DFT results

With PBE, we obtain for a (100)-oriented surface of tungsten diarsenide (WAs2) (C2/m) (8.0 Å slab) a vacuum work function of 4.6 eV.

Calculations on a (001)-oriented surface of intermetallic Mn2Ru3 (Immm) (19.9 Å slab) with PET-OMat-S (machine-learned potential) (remark: not the ground state) yield an E_surf of 2.7 J/m².

With LDA (VWN), we obtain for a 2D form of NbSSe (R3m) (4-layer stack) an average DOS within approximately ±0.2 eV of the Fermi level of 0.890 states/eV per atom.

Calculations on cupric oxide (CuO) (P42/mmc) with PBE+D3(BJ) yield an average DOS within approximately ±0.2 eV of the Fermi level of 0.530 states/eV per atom and an average vF of 3.127 10⁵ m/s.